DFT results

wurtzite-type Al₀.₇₅Sc₀.₂₅N with indium substituted on 4.17% of the cation sites, fully relaxed Al₃₄Sc₁₂In₂N₄₈ supercell, one special quasi-random structure; r2SCAN+rVV10 (remark: not checked against measurements); a lattice parameter 3.233 Å; lattice constant c 5.043 Å
polar o-HfO₂ with 6.25% of the cations replaced by Y and 1.56% of the O sites left vacant as compensation, (111) film, biaxial strain ε = +1%, one quasi-random cation arrangement in a Hf₃₀Y₂O₆₃ cell; r2SCAN+rVV10 (remark: not checked against measurements); a lattice parameter 5.263 Å; b-axis lattice constant 5.056 Å; lattice constant c 5.093 Å
polar orthorhombic (Pca21) ZrO2 with Mg on 3.12% of the cation sites and compensating vacancies on 1.56% of the O sites, (001) film at -1% biaxial strain, one quasi-random Zr31MgO63 cell; r2SCAN+rVV10 (remark: not checked against measurements); a lattice parameter 5.209 Å; b-axis lattice constant 5.008 Å; lattice constant c 5.126 Å
anatase-type TiO₂ with Sn occupying 1 of the Ti sites in 8 formula units, epitaxial (001) film at 0% misfit strain, P4̄2m symmetry, axes referred to the undistorted anatase cell, a ≤ b; LDA (remark: not checked against measurements); unit cell parameter a 3.758 Å; b-axis length 3.758 Å; lattice parameter c 9.667 Å; V/Z 34.13 Å³
polar orthorhombic (Pca21) Hf0.75Zr0.25O2, stress-free, one quasi-random Hf24Zr8O64 cell; HSE06; a lattice parameter 5.250 Å; b-axis lattice constant 5.040 Å; lattice constant c 5.067 Å
wurtzite GaN with Zn on 16.7% of the cation sites and Ti on 16.7% of the cation sites, (0001) film at 0% biaxial strain, one quasi-random Ga32Zn8Ti8N48 cell; r²SCAN (remark: not checked against measurements); a lattice parameter 3.217 Å; lattice constant c 5.194 Å
Mg/Zr co-doped zinc-blende GaN (12.5% Mg and 12.5% Zr, as fractions of cation sites), fully relaxed Ga₃₆Mg₆Zr₆N₄₈ supercell, one special quasi-random structure; r2SCAN+rVV10 (remark: not checked against measurements); a lattice parameter 4.577 Å
wurtzite AlN co-doped with Ca on 8.33% of cation sites and O on 8.33% of anion sites, fully relaxed Al₄₄Ca₄N₄₄O₄ supercell, one special quasi-random structure; PBEsol (remark: not checked against measurements); a lattice parameter 3.166 Å; lattice constant c 5.007 Å
Mg+Nb co-substituted rocksalt GaN (cation-site fractions: 33.3% Mg, 16.7% Nb), fully relaxed Ga₂₄Mg₁₆Nb₈N₄₈ supercell, one special quasi-random structure; LDA (remark: not checked against measurements); a lattice parameter 4.267 Å
PbTiO₃ perovskite, (001) film, biaxial ε∥ = 0%, SG Amm2, pc axes a ≤ b; PBEsol (remark: not checked against measurements); unit cell parameter a 3.991 Å; b-axis length 3.991 Å; lattice parameter c 3.882 Å; V/Z 61.83 Å³; mean bridging-anion bond angle between neighbouring octahedra 167.5 degrees
rutile TiO2 with 1 Sc for Ti and 1 F for O in 8 formula units, lowest arrangement found, stress-free, space group Imm2, the ideal rutile cell's axes a ≤ b; PBEsol (remark: not checked against measurements); unit cell parameter a 4.620 Å; b-axis length 4.620 Å; lattice parameter c 2.983 Å; V/Z 31.83 Å³; greatest deviation of any interaxial angle from 90° 1.4 degrees
polar o-Hf₀.₅Zr₀.₅O₂ with 6.25% of the cations replaced by Ba and 3.12% of the O sites left vacant as compensation, (001) film, biaxial strain ε = -2%, one quasi-random cation arrangement in a Hf₁₅Zr₁₅Ba₂O₆₂ cell; PBEsol (remark: not checked against measurements); a lattice parameter 5.180 Å; b-axis lattice constant 4.932 Å; lattice constant c 5.185 Å
Zn and Ge co-doped wurtzite AlN (12.5% and 12.5% of cation sites, respectively), fully relaxed Al₃₆Zn₆Ge₆N₄₈ supercell, one special quasi-random structure; r2SCAN+rVV10 (remark: not checked against measurements); a lattice parameter 3.124 Å; lattice constant c 5.037 Å
orthorhombic BaRhIn₂ in Cmcm, no. 63, setting with a shortest and b longest; r²SCAN; unit-cell parameter a 4.525 Å; cell length b 11.524 Å; lattice parameter c 8.029 Å
rock-salt ScP in Fm-3m; r²SCAN; unit-cell parameter a 5.318 Å; vs lab value: a = 5.313 Å (NaCl type, powder)
polar orthorhombic (Pca21) HfO2 with Mg on 6.25% of the cation sites and compensating vacancies on 3.12% of the O sites, (111) film at +2% biaxial strain, one quasi-random Hf30Mg2O62 cell; r2SCAN+rVV10 (remark: not checked against measurements); a lattice parameter 5.252 Å; b-axis lattice constant 5.066 Å; lattice constant c 5.073 Å
wurtzite-type Ga₀.₇₅Sc₀.₂₅N with yttrium substituted on 2.08% of the cation sites, fully relaxed Ga₃₅Sc₁₂YN₄₈ supercell, one special quasi-random structure; r2SCAN+rVV10 (remark: not checked against measurements); a lattice parameter 3.280 Å; lattice constant c 5.202 Å
polar o-Hf₀.₅Zr₀.₅O₂ with 12.5% of the cations replaced by Gd and 3.12% of the O sites left vacant as compensation, fully relaxed Hf₁₄Zr₁₄Gd₄O₆₂ supercell, one special quasi-random structure; LDA (remark: not checked against measurements); a lattice parameter 5.206 Å; b-axis lattice constant 5.044 Å; lattice constant c 5.087 Å
polar o-ZrO₂ with 3.12% of the cations replaced by Ba and 1.56% of the O sites left vacant as compensation, (111) film, biaxial strain ε = -3%, one quasi-random cation arrangement in a Zr₃₁BaO₆₃ cell; r²SCAN (remark: not checked against measurements); a lattice parameter 5.237 Å; b-axis lattice constant 5.023 Å; lattice constant c 5.073 Å
Mg and Hf co-doped wurtzite GaN (16.7% and 16.7% of cation sites, respectively), (0001) film, biaxial strain ε = +2%, one quasi-random cation arrangement in a Ga₃₂Mg₈Hf₈N₄₈ cell; r²SCAN (remark: not checked against measurements); a lattice parameter 3.350 Å; lattice constant c 5.129 Å
180° ferroelectric domain wall on (100) in tetragonal PbTi₀.₆₆₇Zr₀.₃₃₃O₃, 180-site random alloy, single realization; r2SCAN+rVV10; unit-cell parameter a in the single-domain state 3.964 Å; lattice parameter c of a single domain 4.193 Å
rocksalt Al₀.₆₇Sc₀.₃₃N co-doped with 2.08% Mg on the cation sublattice and 2.08% O on the anion sublattice, fully relaxed Al₃₁Sc₁₆MgN₄₇O supercell, one special quasi-random structure; LDA (remark: not checked against measurements); a lattice parameter 4.181 Å
wurtzite-type AlN with gadolinium substituted on 16.7% of the cation sites, (0001) film, biaxial strain ε = 0%, one quasi-random cation arrangement in an Al₄₀Gd₈N₄₈ cell; LDA (remark: not checked against measurements); a lattice parameter 3.208 Å; lattice constant c 5.061 Å
AlN, layered hexagonal, buckling suppressed by constraint, In dopant on 8.33% of cation sites, fully relaxed Al₄₄In₄N₄₈ supercell, one special quasi-random structure; PBEsol (remark: not checked against measurements); a lattice parameter 3.334 Å; lattice constant c 4.239 Å